Q: What does r²SCAN with hybrid band edges give for a film of a-Ba0.6Zr0.4O1.4 on gallium nitride (remark: a learned potential made the glass)?
A: The ΔEv (barrier for holes from GaN into Ba0.6Zr0.4O1.4) is 0.266 eV.

Q: What does r²SCAN with HSE06 band edges give for a-HfO2 covered by Ag3Pt (remark: a learned potential made the glass; doubtful)?
A: The p-type barrier height is 3.54 eV.

Task: estimate the r²SCAN+rVV10 with HSE06 band edges result for the bismuth selenide monolayer/vanadium disulfide interface (remark: this method failed a lab check: a barrier's change between two contacts, against spectra).
Answer: p-type barrier height 0.827 eV

Task: estimate the r²SCAN+rVV10 with HSE06 band edges result for monolayer PbI2 on PdTe2 (remark: this method failed a lab check: a barrier's change between two contacts, against spectra).
Answer: p-type barrier height 2.08 eV

Q: What does r²SCAN+rVV10 with HSE06 band edges give for monolayer BiOCl on Al(100) (remark: this method failed a lab check: a barrier's change between two contacts, against spectra)?
A: The p-type barrier height is 3.71 eV.

Task: estimate the r²SCAN with HSE06 band edges result for a-Al2O3 covered by Ta3Os (remark: a learned potential made the glass; doubtful).
Answer: p-type barrier height 4.44 eV

Q: What does r²SCAN with hybrid band edges give for a film of a-Ho0.7Si0.3O1.65 on gallium nitride (remark: a learned potential made the glass; 4f levels left out)?
A: The ΔEv (barrier for holes from GaN into Ho0.7Si0.3O1.65) is 1.08 eV.

Q: What does r²SCAN with HSE06 band edges give for a-ZrO2 covered by yttrium (remark: a learned potential made the glass; doubtful)?
A: The p-type barrier height is 4.34 eV.

Q: What does r²SCAN with HSE06 band edges give for HfMo on amorphous HfO2 (remark: a learned potential made the glass; doubtful)?
A: The p-type barrier height is 4.37 eV.

Task: estimate the r²SCAN with HSE06 band edges result for a-ZrO2 covered by Nb3Lu (remark: a learned potential made the glass; doubtful).
Answer: p-type barrier height 4.29 eV

Q: What does r²SCAN with HSE06 band edges give for a-SiO2 covered by In3Bi (remark: a learned potential made the glass; doubtful)?
A: The p-type barrier height is 5.19 eV.

Q: What does r²SCAN with HSE06 band edges give for a-Al2O3 covered by Nb3Ru (remark: a learned potential made the glass; doubtful)?
A: The p-type barrier height is 4.60 eV.